At the r²SCAN level, a (110)-oriented surface of Lu2 O7 Zr2 [C2/m, No. 12] (5.4 Å thick layer) shows a surface energy of 1.27 J/m2.